Computed values

| Crystal | Case | Method | Remark | Result |
|---|---|---|---|---|
| amorphous Ga2O3 (a-Ga2O3) | O atom (bonded to 3 Ga; 2.86 Å from the defect) (the lower in shift of 2 such) at interstitial H (charge +1; as a hydroxyl; nearest metals Ga at 2.5 Å, Ga at 2.5 Å, Ga at 2.8 Å, Ga at 2.9 Å and Ga at 3.2 Å) | r2SCAN | not checked against measurements; a learned potential made the glass; includes a lasting rearrangement of the glass; without the cell's charged background, about 0.2 eV higher per unit of positive charge; with the core hole its sign may differ | initial-state contribution to the O 1s binding energy shift from the average over O atoms in the defect-free film 0.03 eV; initial-state O 1s core-level binding energy shift relative to the same atom in the defect-free structure 0.09 eV |
| lone Na adatom on an octahedrally coordinated (1T) SnS2 monolayer | - | rev-vdW-DF2 | the same calculation in r2SCAN+rVV10 missed its lab check on barriers | lowest hopping diffusion barrier 0.111 eV |
| O diffusion along the Σ9 (221)[1-10] symmetric tilt grain boundary in fcc Ir | - | RPBE | the same calculation in r2SCAN missed its lab check | Arrhenius activation energy for diffusion along [1-10], including any point-defect formation term 0.41 eV; Arrhenius activation energy for diffusion along [11-4], including any point-defect formation term 2.03 eV; change in diffusion activation energy from bulk to boundary (direction of lowest activation energy) -2.22 eV; difference between grain-boundary and bulk activation energies plus segregation energy (lowest-barrier direction) -3.08 eV |
| amorphous CaMgSi2O6 | one H2 molecule, at one cell's lowest site, centred 2.56 Å from the nearest atom of the undisturbed glass, closest contact H to O 2.37 Å, at rest | r2SCAN+rVV10 | a learned potential made the glass | overall charge on the molecule by Bader partitioning -0.01 e; intramolecular bond distance 0.748 Å; maximum displacement d_max of any glass atom 0.05 Å; glass strain energy 0.01 eV |
| gaseous IrOF2 | name: difluorooxoiridium | binary-encounter-Bethe (BEB) theory on G0W0 levels//ωB97X-D3(BJ) | not checked against measurements | Maxwellian EII rate coefficient at kT_e = 2 eV 1.2e-16 m³/s; Maxwellian EII rate coefficient at kT_e = 3 eV 1.1e-15 m³/s; Maxwellian EII rate coefficient at kT_e = 5 eV 8.4e-15 m³/s; Maxwellian EII rate coefficient at kT_e = 10 eV 5e-14 m³/s |
| bare anatase TiO2(001) surface | etch step SF4(g) → F (on 1 Ti) + SF3 (on 1 O), with the surface's Ti-O parted (SF4 breaking its S-F bond), 1.28 nm² cell | HSE06-D3(BJ)//r2SCAN+rVV10 | not checked against measurements; the surface is metastable, as it has a lower form | E(product) − E(separated reactants) -2.51 eV |
| ferroelectric orthorhombic HfO2 | complex of a Sc substitutional on Hf and a Si substitutional on Hf, charge -2, C1 symmetry, local vibrational mode: the only one, mainly a stretch of O-Si | r2SCAN | may lie within the host's longitudinal optical band | fraction of the mode's kinetic energy on one O atom 1.68 Å from the defect Si atom 0.62; kinetic energy distribution (KED) fraction for the Si atom in the defect 0.19 |
| OH-terminated α-cristobalite SiO2(101) with 4.9 single Si-OH groups per nm² | band of the antisymmetric C-H stretch of CH3 bonded to N (the higher in wavenumber of 2 such; one mode per cell) at the reacting site after the step O-HfCl3* + MeNH2 → O-HfCl2(NHMe)* + HCl (earlier: HfCl4 binds at O-H and loses Cl as HCl), 1.6 nm² cell | r2SCAN+rVV10 | such values missed their lab check in r2SCAN+rVV10; the product may have lower forms | vibrational frequency in the harmonic approximation 3110 cm-1; 0→1 transition wavenumber (Morse oscillator estimate) 2983 cm-1; harmonic wavenumber after deuteration (H → D) 2302 cm-1 |
| elementary step SiH3Cl* → SiH2Cl* + H* on CoSi(100) (Co/Si termination, PF3 precoverage 4.3 nm⁻²) | 1.17 nm² cell | optB88-vdW//rev-vdW-DF2 | the same calculation in rev-vdW-DF2 missed its lab check on clean surfaces' barriers; it may split as it lands | forward activation barrier from the adsorbed reactant 0.15 eV |
| hydroxylated α-Al2O3(0001) surface with 15.3 bridging OH groups per nm² | band of the symmetric C-H stretch of CH3 bonded to Si (3 modes per cell) at the reacting site before the step O-SiMe3* + TiCl4 → O-TiCl3* + SiMe3Cl (earlier: SiMe3(NMe2) binds at O-H and loses NMe2 as HNMe2), 1.4 nm² cell | rev-vdW-DF2 | not checked against measurements | IR intensity per cell with the field normal to the surface 2.0 km/mol |
| Ca-substituted ZnO in the layered hexagonal phase, kept flat, with Ca at 8.33% cation-site occupancy | clamped to the wurtzite phase's (0001) plane at -2% biaxial strain, one quasi-random Zn44Ca4O48 cell | PBEsol | not checked against measurements | a 3.207 Å; unit-cell parameter c 5.444 Å |
| CHOH adsorbed on Mo(110) with a precoverage of 10.7 CO nm⁻² | 1.12 nm² cell | rev-vdW-DF2 | this method missed its lab check on clean surfaces; an adsorbed state may be short-lived | weakening of adsorption relative to the clean surface (positive if weaker) 0.77 eV |